Calculated properties

Compound  Symmetry  System  Method  Remark  Result
tetragonal LaCoAl5  P4/mmm  under 1.5 GPa  HSE06 hybrid DFT  -  density of states within about 0.2 eV of the Fermi energy 0.211 states/eV per atom
tetragonal PtCu2Al  I-4m2  -  DFT-LDA  -  density of states within about 0.2 eV of the Fermi energy 0.334 states/eV per atom; mean Fermi speed 7.890 10⁵ m/s
monoclinic Mg2Sb2Se3SI2  Cm  -  r2SCAN meta-GGA  -  formation energy -0.9 eV/atom
tetragonal LaPdMnGe2  I-4m2  -  HSE06 hybrid DFT  -  density of states within about 0.2 eV of the Fermi energy 0.241 states/eV per atom; electron spin polarization in an energy window around EF 13.00 %; largest single-site spin moment (m_max) 4.300 μB
PbCu2O3  Cmmm  on the lattice of BaCu2O3  DFT-LDA  -  density of states within about 0.2 eV of the Fermi energy 0.333 states/eV per atom
rhombohedral Mg2Cd3S4Se  R3m  -  PBEsol+D3(BJ)  -  calculated minimum direct energy gap 1.067 eV
tetragonal HfNb3Ru2Zn2  I4mm  -  PET-OMAD-S (machine-learned potential)  doubtful: the cell and its end members may not have kept one structure  mixing energy relative to Hf2RuZn and Nb2RuZn in the P4/mmm structure 35.93 meV per atom
tetragonal HfPdAl2  P4/mmm  constrained to the HfPdGa2 lattice  DFT-LDA  -  density of states within about 0.2 eV of the Fermi energy 0.417 states/eV per atom; mean Fermi speed 6.095 10⁵ m/s